Calculated properties

Cs4LiNp3O12 (I4/mmm)
functional: r2SCAN+U
cesium 5p occupation number per atom: 5.9
Cs 5p-band center vs. VBM (occupied states): -6.09 eV
neptunium 6d occupation number per atom: 1.7
Np 6d-band center vs. VBM (occupied states): -3.19 eV
neptunium 5f occupation number per atom: 3.6
Np 5f-band center vs. VBM (occupied states): -1.61 eV